DFT results

1. silicon-I, (Pd_{Si}–H_{i}) defect complex, charge 0, spin 1/2, about C1 symmetry, nucleus: Si with 4 Si at 2.35 to 2.36 Å, 3.83 Å from the atom with the most spin: DD-PBE0 on HSE06 geometries atomic spin population (Voronoi partitioning) 0.028 electrons